Crystal, Symmetry, Case, Theory, Remark, Result
GeSi₁₁, "Cm, monoclinic", -, PBEsol, doubtful: the gap is so narrow that the bands may be inverted, hole mass (harmonic mean over directions) 0.249 m_e
Mg4HfSnO8, C2/m, -, rVV10, doubtful, hole mass (harmonic mean over directions) 2.082 m_e
Mg₄Cd₃O₇, "R-3m, rhombohedral", -, PBE, -, hole mass (harmonic mean over directions) 1.164 m_e
GaHfN₂F, "P-6m2, hexagonal", -, r²SCAN+rVV10, -, hole mass (harmonic mean over directions) 0.326 m_e
In3GaSe3S, P3m1, +1% biaxial strain in the (0001) plane, GLLB-SC, -, hole mass (harmonic mean over directions) 0.205 m_e
AlB₂N₂P, "P3m1, trigonal", -, r2SCAN, doubtful, hole mass (harmonic mean over directions) 0.364 m_e
AgCrO2, C2/m, -1% biaxial strain in the (100) plane, PBEsol, doubtful, hole mass (harmonic mean over directions) 0.922 m_e
InGaAlP3, P3m1, -, PBEsol, -, hole mass (harmonic mean over directions) 0.300 m_e
rutile-type magnesium dihydride, -, at 16 GPa, PW91, -, hole mass (harmonic mean over directions) 0.916 m_e
CsAu (caesium auride), "Pm-3m, cubic", "-2.25% uniaxial strain along [111], other dimensions held", PBE, -, "hole mass (harmonic mean over directions) 0.207 m_e; energy relative to the unstrained cell 1.803 meV/atom; uniaxial stress, positive in tension -0.492 GPa"
Hf₃GeO₈, "Pmmm, orthorhombic", -, PBEsol, -, hole mass (harmonic mean over directions) 1.978 m_e
Al₃P₂As, "P3m1, trigonal", -, revPBE, -, hole mass (harmonic mean over directions) 0.318 m_e
Sn₂SbS₂Cl₃, "Cmc2₁, orthorhombic", -, PBE, -, hole mass (harmonic mean over directions) 2.360 m_e
TiSiC₂, "R3m, rhombohedral", "+1.6% uniaxial strain along [0001], other dimensions held", PBE, -, "hole mass (harmonic mean over directions) 1.470 m_e; energy relative to the unstrained cell 3.268 meV/atom; uniaxial stress, positive in tension 5.562 GPa"
Na2S, P42/mnm, -, rev-vdW-DF2, -, hole mass (harmonic mean over directions) 0.994 m_e
GeSi3C4, P3m1, -0.75% uniaxial strain along [0001], GFN1-xTB (tight binding), -, "hole mass (harmonic mean over directions) 2.644 m_e; energy relative to the unstrained cell 0.801 meV/atom; uniaxial stress, positive in tension -3.014 GPa"